First-principles data

| Compound | Space group | System | Functional | Remark | Surface energy γ [J m-2] |
|---|---|---|---|---|---|
| BaSnS3(001) | Pnma, No. 62 | 7.3 Å thick film | LDA | doubtful: it includes the strain energy of another functional's geometry | 0.7 |
| BaMgS2(001) | Pnma, No. 62 | 13.8 Å thick film | HSE06 | doubtful: the cell's symmetry or starting geometry may have kept it from a lower structure | 0.6 |
| Sc5GeTe4(100) | I4/m, No. 87 | 4.6 Å thick film | r2SCAN+D3(BJ)-ATM+SOC | doubtful: it includes the strain energy of another functional's geometry | 0.9 |
| MgCdZn2Te4(11-20) | R3m, No. 160 | 8.8 Å thick film | LDA | doubtful: it includes the strain energy of another functional's geometry | 0.4 |
| La2CoPtGe4(010) | Amm2, No. 38 | 4.3 Å thick film | r2SCAN | - | 1.2 |
| Mo3Zn2N(001) | P4132, No. 213 | 5.0 Å thick film | SevenNet-0+D3(BJ) (machine-learned potential) | - | 2.8 |
| ZrPdGe | Pnma | (001) surface, 15.4 Å film | r2SCAN+D3(BJ)-ATM | - | 2.5 |
| CdHg4S2Se3 | I-4m2 | (100) surface, 6.4 Å film | r2SCAN | - | 0.3 |
| Ag3Cu2Al3(11-20) | R3m, No. 160 | 7.1 Å thick film | LDA | doubtful: it includes the strain energy of another functional's geometry | 1.3 |
| HfZrC | P3m1 | (11-20) surface, 4.9 Å film | PBEsol | - | 2.5 |
| KLiS(100) | P4/nmm, No. 129 | 4.3 Å thick film | TM | doubtful: it includes the strain energy of another functional's geometry | 0.4 |
| Nb3WMo2 | Cm | (010) surface, 6.4 Å film | HSE06 | doubtful: it includes the strain energy of another functional's geometry | 3.4 |